DFT results

KF (space group Fm-3m) | WC+SOC | calculated smallest valence-to-conduction band gap at the same k-point 5.973 eV [observed: band gap = 10.7 eV (rocksalt)]
rutile-type silica | SevenNet-l3i5 (machine-learned potential) | relative energy vs. the C2/c polymorph 188.6 meV atom⁻¹
GaIn₃NSb₃ (space group Pmm2, no. 25) | GGA-PBE | mean atomic volume 28.7 Å³/atom
Al2TaPO8 (space group P2) | r2SCAN+rVV10 | harmonic mean of the directional hole effective masses 1.759 m0
ordered W₀.₈Mo₀.₂N (space group Amm2, no. 38), -1% [010] uniaxial strain | GGA-PBEsol | density of states within about 0.2 eV of the Fermi energy 0.525 states/eV per atom
Co₄MoTi (space group F-43m, no. 216), +1.5% [111] uniaxial strain | TPSS | density of states within about 0.2 eV of the Fermi energy 1.735 states/eV per atom
GaCu₂ScO₄ (space group P-3m1, no. 164), uniaxially strained by +1.6% along [0001], zero transverse strain | PBE+U | calculated E_gap 1.04 eV
Zn₅CdS₆ (space group P3m1, no. 156), under biaxial strain of +2% in the (0001) plane | GGA-PBE | electron effective mass 0.16 m0